First-principles data

| compound | symmetry | method | formation energy from the elements [eV per atom] |
|---|---|---|---|
| Zr3Fe4Sn4 | Pnma | r2SCAN meta-GGA | -0.3 |
| AgCa₃Cu₈ | R3m | r2SCAN meta-GGA | -0.1 |